## Ag2Ca2Mg3 (C2/m)
r2SCAN meta-GGA results
nearest neighbours (Mg–Ag): 2.82 Å
nearest neighbours (Ca–Ag): 3.10 Å

## BaIn3Bi (I4mm)
r²SCAN+rVV10 results
nearest neighbours (In–In): 2.93 Å
nearest neighbours (In–Bi): 3.07 Å
nearest neighbours (Ba–Bi): 3.70 Å